DFT results

(101)-oriented W2CdCaO8 surface in No. 82 by DFT (r2SCAN) -> surface energy γ 0.65 J/m²
(331)-oriented GaPtTa surface in No. 216 by DFT (PBEsol) (remark: may be polar) -> surface energy γ 2.28 J/m²